DFT results

We ran r2SCAN+rVV10 on TaEuCsS4 (P21/m) and found that its formation energy is -1.69 eV per atom.

When NbCuS3 (Cmcm) is calculated with DFT (r2SCAN), the formation energy is -0.82 eV per atom.